First-principles data

With mBEEF, we obtain for bromine replacing chlorine (Br_{Cl}) in Sr2HFCl2 in P-4m2 (1/16 substitution) (remark: doubtful: it includes the strain energy of another functional's geometry) a substitution energy E_sub of 0.61 eV.
With rVV10, we obtain for the (100) surface of IrBiS in Pca21 (film thickness 12.3 Å) (remark: doubtful: the gap is so narrow that the bands may be crossed or inverted) a computed E_g of 0.03 eV.
With DFT-PBEsol, we obtain for Sc3Zn2Ga in P-3m1 a mean density of states in a window of roughly ±0.2 eV centred on E_F of 0.788 states/eV per atom, a modulus of rigidity (Hill average) of 48.24 GPa, a Young's modulus E in the Hill approximation of 121.8 GPa, a stiffness matrix element C11 of 173.0 GPa, a stiffness matrix element C12 of 51.82 GPa and a stiffness matrix element C13 of 32.39 GPa.
With DFT-PBEsol, we obtain for CoCu in R-3m a formation energy per atom of 0.04 eV/atom.